First-principles data

An ordered alloy with Zr substituting for 1 of 16 Cu atoms in Cu [Fm-3m] (neutral Cu15Zr cell of symmetry Fmmm) was studied in PBEsol, where its mean lattice constant a (of the host's cell) equals 3.635 Å.